Simulation summary

Formula; Space group; System; Theory; Remark; Result; experimental value
monoclinic Ga2Se3S2; Cm, no. 8; -; DFT (LDA); -; computed band gap 0.8 eV; -
cubic HfAuAl; F-43m, no. 216; -; DFT-PBEsol; -; effective mass of electrons 0.31 m_e; -
RbBaSb; P63/mmc; -; hybrid DFT (HSE06); -; "lattice parameter a 6.112 Å; cell parameter along the c axis 7.528 Å; mass density 4.698 g/cm3; mean nearest-neighbour distance 3.607 Å"; -
TaMo5; Cmmm; -1% biaxial strain in the (001) plane; DFT-PBEsol; -; "DOS within ~0.2 eV of EF 0.500 states/eV per atom; strain energy Es 4.359 meV atom⁻¹; mean in-plane normal stress in the tension-positive convention -4.727 GPa"; -
cubic MoNb6In; Pm-3, no. 200; -; SOGGA11; -; lowest zone-center optical phonon frequency (negative if imaginary) 94.90 cm-1; -
tetragonal ordered Ti0.5Hf0.5O2; I4_1/a, no. 88; -; DFT (r2SCAN); without LO-TO splitting; highest optical phonon frequency at Γ 786 cm-1; -
tetragonal Ca2ZnWO6; I4/m, no. 87; -; DFT-PBEsol; -; "lowest zone-center optical phonon frequency (negative if imaginary) -141.9 cm-1; average high-frequency dielectric constant 4.974; static refractive index n(0) averaged over directions 2.230"; -
tetragonal LaYV2O8; I-4m2, no. 119; -; DFT-PBEsol; -; "Tr(κL)/3 at 300 K 5.648 W/m-K; lattice thermal conductivity perpendicular to the c axis at 300 K 5.154 W/m-K; c-axis κ_lat at 300 K 6.638 W/m-K; isotopically pure lattice thermal conductivity κ_pure at 300 K, averaged over x, y and z 5.652 W/m-K; average high-frequency dielectric constant 4.308; static refractive index n(0) averaged over directions 2.075"; -
B4 magnesium selenide; -; biaxial ε∥ = +1.2%, (10-10) plane; hybrid DFT (HSE06); -; computed minimum direct band gap 3.601 eV; unstrained MgSe (zinc blende, F-43m): band gap 4.05 eV (300 K)
rhombohedral Zr3Nb3Ir2; R32, no. 155; in the Ti3Nb3Ir2 lattice; WC; -; computed band gap 0.0 eV; -
orthorhombic Sr2CdSb2; Cmc2_1, no. 36; +0.5% uniaxial strain parallel to [001]; DFT-PBEsol; -; "strain energy Es 0.057 meV atom⁻¹; uniaxial normal stress (compression negative) 0.113 GPa"; -
orthorhombic Al2NP; Pmc2_1, no. 26; under 8 GPa; DFT (r2SCAN); without LO-TO splitting; highest optical phonon frequency at Γ 727 cm-1; -
orthorhombic FeWB4; Immm, no. 71; -; PBEsol+SOC; -; "DOS within ~0.2 eV of EF 0.556 states/eV per atom; highest spin magnetic moment among all atomic sites 2.082 μB; maximum absolute m_orb over all atomic sites 0.013 μB"; -
YPt3P; P4mm; -2% biaxial strain in the (001) plane; LDA (VWN); -; DOS within ~0.2 eV of EF 0.394 states/eV per atom; -
orthorhombic RePd2PtO6; Cmmm, no. 65; -; hybrid DFT (HSE06); doubtful: it relaxed to a cell whose proportions differ from the given one's by over 8%; formation energy from the elements -0.5 eV per atom; -
tetragonal copper indium ditelluride (CuInTe2); I-42d, no. 122; biaxial ε∥ = -0.5%, (110) plane; DFT (r2SCAN); without LO-TO splitting; highest optical phonon frequency at Γ 172 cm-1; -
orthorhombic Ti2VGe6; C222, no. 21; -; DFT (r2SCAN); -; "dimensionless electron–phonon coupling λel-ph 0.298; mean free path of electrons at 300 K 8.651 nm"; -
Ga2Al2N3Sb; C2; -; PET-OMAD-S (machine-learned potential); -; "arithmetic mean of the Voigt and Reuss shear moduli 67.43 GPa; Hill-averaged Young's modulus 172.1 GPa; ν (Hill average) 0.276; longitudinal wave velocity of the polycrystalline aggregate 6.473 km s⁻¹; transverse sound velocity vt of the polycrystalline aggregate 3.601 km s⁻¹; Debye temperature (elastic) 492.4 K"; -
Ta2CuPdAl2; C2/m; -; EAM (force field); doubtful: it relaxed to a cell whose proportions differ from the given one's by over 8%; cell volume per atom 16 A^3/atom; -
orthorhombic ordered Sn0.25Ge0.125Si0.625; Cmm2, no. 35; -; hybrid DFT (HSE06); -; lowest zone-center optical phonon frequency (negative if imaginary) 73.68 cm-1; -
CsIrSe2; R-3m; -; SevenNet-l3i5 (machine-learned potential); without LO-TO splitting; highest optical phonon frequency at Γ 184 cm-1; -
trigonal ordered Cd0.75Mg0.25S0.75Se0.25; P3m1, no. 156; -; DFT (LDA); -; computed band gap 1.0 eV; -
AgCuSi; F-43m; -; optB88-vdW; -; "DOS within ~0.2 eV of EF 0.379 states/eV per atom; average electron speed at the Fermi level 10.78 10⁵ m/s"; -
monoclinic Rb2SnMg2Te4; C2/m, no. 12; -; Hartree-Fock; -; computed band gap 6.3 eV; -